Simulation summary

According to a mean-field microkinetic model on RPBE//rev-vdW-DF2 (worse than guessing on published processes), thermal-mode ALD W on W(110) (precursor: WOCl4, co-reactant: NH3) (doses: 10 Pa for 2 s then 100 Pa for 10 s, with 5 s purges) (remark: this model missed its lab check; saturation is unsure, as dense layers rebuild the surface; etching; that may be false, as this functional puts deposition too far uphill; etching may be this functional's error) has a net W atom uptake per ALD cycle at 400 °C of -0.49 atoms/nm².